Computed values

- rhombohedral ordered Mg0.5Hg0.5S (R-3m, no. 166): r²SCAN static dielectric constant 8.1
- rhombohedral LaHBrI (R3m, no. 160): r²SCAN0 computed smallest direct gap 5.522 eV